DFT (PBEsol) run on Al₃As₂Sb [C222] finished: electron effective mass m* = 0.15 m_e